First-principles data

transition-state theory on r2SCAN+rVV10 predicts that dicarbonyl(methylcyclopentadienyl)(nitrosyl)molybdenum adsorbed on AlN(0001) fully covered by NH$_2$ and NH$_3$ in a 3:1 ratio, one per top Al site (1.00 nm² supercell) (remark: not checked against measurements; the polar slab has an unscreened field) has a Arrhenius activation energy of molecular desorption (250 °C) of 0.59 eV, a log10 of the prefactor of molecular desorption in s⁻¹ (250 °C) of 17.7, a log10 of the rate constant of molecular desorption in s⁻¹ (150 °C) of 10.7, a log10 of the rate constant of molecular desorption in s⁻¹ (250 °C) of 12.0 and a log10 of the rate constant of molecular desorption in s⁻¹ (350 °C) of 12.9.

transition-state theory on optB88-vdW//r2SCAN+rVV10 predicts that HfI4 adsorbed on a full inhibitor layer of bis(dimethylamino)dimethylsilane (bound by SiMe2(NMe2)2 + H* → SiC4H12N* + C2H7N; 1.7 per nm²) on amorphous HfO$_2$ surface with an OH density of 6.7 nm⁻² (1.19 nm² supercell) (remark: not checked against measurements; one patch of a glass that a learned potential made; with estimated vibrations) has a Arrhenius activation energy of molecular desorption (250 °C) of 0.67 eV, a log10 of the rate constant of molecular desorption in s⁻¹ (150 °C) of 9.8, a log10 of the rate constant of molecular desorption in s⁻¹ (250 °C) of 11.3 and a log10 of the rate constant of molecular desorption in s⁻¹ (350 °C) of 12.4.

transition-state theory on HSE06-D3(BJ)//r2SCAN+rVV10 gives MoCl5 adsorbed on a full inhibitor layer of acetic acid (bound by AcOH + OH* → C2H3O2* + H2O; 5.6 per nm²) on Cu$_2$O(100) with 5.6×10¹⁴ cm⁻² bridging OH (copper native oxide model) (1.43 nm² supercell) (remark: not checked against measurements; its electronic state is in doubt; with estimated vibrations) a Arrhenius activation energy of molecular desorption (400 °C) of 0.75 eV, a log10 of the rate constant of molecular desorption in s⁻¹ (250 °C) of 9.5, a log10 of the rate constant of molecular desorption in s⁻¹ (400 °C) of 11.1 and a log10 of the rate constant of molecular desorption in s⁻¹ (550 °C) of 12.1.

transition-state theory on HSE06-D3(BJ)//r2SCAN+rVV10 predicts that tricarbonyl(trimethylenemethane)ruthenium adsorbed on a full inhibitor layer of acetylacetone (enol) (bound by Hacac + OH* → C5H7O2* + H2O; 2.0 per nm²), less one molecule per cell, on amorphous TiO$_2$ surface with an OH density of 4.1 nm⁻² (1.46 nm² supercell) (remark: not checked against measurements; one patch of a glass that a learned potential made; with estimated vibrations) has a Arrhenius activation energy of molecular desorption (250 °C) of 0.76 eV, a log10 of the rate constant of molecular desorption in s⁻¹ (150 °C) of 8.4, a log10 of the rate constant of molecular desorption in s⁻¹ (250 °C) of 10.2 and a log10 of the rate constant of molecular desorption in s⁻¹ (350 °C) of 11.4.

transition-state theory on r2SCAN+rVV10 gives benzotriazole adsorbed on NH$_2$/NH-terminated amorphous Si$_3$N$_4$ (4.3 NH$_2$/nm², 4.3 NH/nm²) (1.16 nm² supercell) (remark: not checked against measurements; one patch of a glass that a learned potential made; the slab has a lower form) a Arrhenius activation energy of molecular desorption (250 °C) of 0.98 eV, a log10 of the prefactor of molecular desorption in s⁻¹ (250 °C) of 17.1, a log10 of the rate constant of molecular desorption in s⁻¹ (150 °C) of 5.5, a log10 of the rate constant of molecular desorption in s⁻¹ (250 °C) of 7.7, a log10 of the rate constant of molecular desorption in s⁻¹ (350 °C) of 9.2 and a log10 of the rate constant of molecular desorption in s⁻¹ (450 °C) of 10.3.

transition-state theory on rev-vdW-DF2//r2SCAN+rVV10 gives pyrrole adsorbed on amorphous SiO$_2$ surface with an OH density of 4.1 nm⁻² (1.45 nm² supercell) (remark: not checked against measurements; one patch of a glass that a learned potential made; the reference surface relaxed to a lower form; the slab has a lower form) a Arrhenius activation energy of molecular desorption (250 °C) of 0.75 eV, a log10 of the rate constant of molecular desorption in s⁻¹ (150 °C) of 7.3, a log10 of the rate constant of molecular desorption in s⁻¹ (250 °C) of 9.0, a log10 of the rate constant of molecular desorption in s⁻¹ (350 °C) of 10.1 and a log10 of the rate constant of molecular desorption in s⁻¹ (450 °C) of 11.0.

transition-state theory on optB88-vdW//r2SCAN+rVV10 predicts that WCl5 adsorbed on a full inhibitor layer of bis(dimethylamino)dimethylsilane (bound by SiMe2(NMe2)2 → SiC4H12N* + C2H6N*; 1.3 per nm²) on bare W(110) surface (1.48 nm² supercell) (remark: not checked against measurements; it binds more strongly between the inhibitors; the adsorbed precursor is ionized, so this holds only at about one per cell; with estimated vibrations) has a Arrhenius activation energy of molecular desorption (400 °C) of 1.25 eV, a log10 of the rate constant of molecular desorption in s⁻¹ (250 °C) of 4.9, a log10 of the rate constant of molecular desorption in s⁻¹ (400 °C) of 7.6 and a log10 of the rate constant of molecular desorption in s⁻¹ (550 °C) of 9.3.

transition-state theory on r2SCAN+rVV10 predicts that MoO2Cl2 adsorbed on a full inhibitor layer of trimethoxy(propyl)silane (bound by Si(nPr)(OMe)3 → SiC6H15O3* + ½ H2; 1.9 per nm²) on bare Ru(0001) surface (1.57 nm² supercell) (remark: not checked against measurements; it binds more strongly between the inhibitors; the adsorbed precursor is ionized, so this holds only at about one per cell; with estimated vibrations) has a Arrhenius activation energy of molecular desorption (400 °C) of 0.86 eV, a log10 of the prefactor of molecular desorption in s⁻¹ (400 °C) of 16.4, a log10 of the rate constant of molecular desorption in s⁻¹ (250 °C) of 8.1, a log10 of the rate constant of molecular desorption in s⁻¹ (400 °C) of 10.0 and a log10 of the rate constant of molecular desorption in s⁻¹ (550 °C) of 11.1.

transition-state theory on optB88-vdW//r2SCAN+rVV10 gives MoO2Cl2 adsorbed on a full inhibitor layer of (dimethylamino)trimethylsilane (bound by SiMe3(NMe2) → SiC5H14N* + ½ H2; 1.8 per nm²), less one molecule per cell, on bare Pt(111) surface (1.67 nm² supercell) (remark: not checked against measurements; with estimated vibrations) a Arrhenius activation energy of molecular desorption (400 °C) of 1.10 eV, a log10 of the rate constant of molecular desorption in s⁻¹ (250 °C) of 6.7, a log10 of the rate constant of molecular desorption in s⁻¹ (400 °C) of 9.1 and a log10 of the rate constant of molecular desorption in s⁻¹ (550 °C) of 10.6.

transition-state theory on rev-vdW-DF2//r2SCAN+rVV10 predicts that MoOCl4 adsorbed on hydroxylated m-ZrO$_2$($\bar{1}$11), bridging OH coverage 4.5 nm⁻² (1.33 nm² supercell) (remark: not checked against measurements; includes a rearrangement of the surface) has a Arrhenius activation energy of molecular desorption (250 °C) of 1.92 eV, a log10 of the rate constant of molecular desorption in s⁻¹ (150 °C) of -4.6, a log10 of the rate constant of molecular desorption in s⁻¹ (250 °C) of -0.2, a log10 of the rate constant of molecular desorption in s⁻¹ (350 °C) of 2.8 and a log10 of the rate constant of molecular desorption in s⁻¹ (450 °C) of 4.9.

transition-state theory on rev-vdW-DF2//r2SCAN+rVV10 predicts that bis(ethylcyclopentadienyl)ruthenium adsorbed on a full inhibitor layer of acetylacetone (enol) (bound by Hacac + OH* → C5H7O2* + H2O; 2.8 per nm²) on OH-covered wurtzite CoO(0001) (5.7 bridging OH/nm²) as a model for the native oxide on Co (1.40 nm² supercell) (remark: not checked against measurements; this method nearly closes the oxide's gap; with estimated vibrations) has a Arrhenius activation energy of molecular desorption (250 °C) of 0.58 eV, a log10 of the rate constant of molecular desorption in s⁻¹ (150 °C) of 11.4 and a log10 of the rate constant of molecular desorption in s⁻¹ (250 °C) of 12.7.

transition-state theory on r2SCAN+rVV10 gives MoO2Cl2 adsorbed on a full inhibitor layer of thiophene (bound by thiophene → C4H3S* + ½ H2; 3.9 per nm²) on bare TiN(100) surface (1.78 nm² supercell) (remark: not checked against measurements; its electronic state is in doubt; with estimated vibrations) a Arrhenius activation energy of molecular desorption (400 °C) of 1.82 eV, a log10 of the prefactor of molecular desorption in s⁻¹ (400 °C) of 19.1, a log10 of the rate constant of molecular desorption in s⁻¹ (250 °C) of 1.6, a log10 of the rate constant of molecular desorption in s⁻¹ (400 °C) of 5.5 and a log10 of the rate constant of molecular desorption in s⁻¹ (550 °C) of 8.0.